HISS run on Mn4FePtCo4 in P4mm, #99 (remark: doubtful) finished: mean atomic volume = 14.4 Å³/atom
r2SCAN run on Cu2Au3Sn in Cmmm, #65 finished: E_form = 0.02 eV/atom
rVV10 run on C3H7NO2Se in P212121 (remark: doubtful) finished: reciprocal of the direction-averaged inverse hole effective mass = 6.497 m0
HSE06 run on Bi3GaS3Te3 in Pm, #6, biaxially strained by +2.4% in the (001) plane, cell otherwise fixed finished: onset of the high-absorption region (α ≥ 10/μm) = 2.178 eV, reflectance at 589 nm = 41.10 %, n(589 nm) = 4.542, extinction coefficient κ (λ = 589 nm) = 0.365, n(193 nm) = 0.896, extinction coefficient κ (λ = 193 nm) = 1.755